Computed values

Compound & System & Functional & Remark & Energy of reaction for passivation, atoms referenced to F2 molecules, Fermi energy at midgap of a-InGaZnO4 (negative = exothermic) [eV] & Reaction energy of passivation by HF with release of 1/2 H2, Fermi level at midgap of amorphous InGaZnO4 (negative = exothermic) [eV] \\
\hline
model 2 of the a-SiO2/a-InGaZnO4 interface with a nearby O vacancy and added F & 1.8 Å into the amorphous SiO2 from interface 2 & DFT-r2SCAN & one site in one model; not checked against measurements & -4.42 & -1.60 \\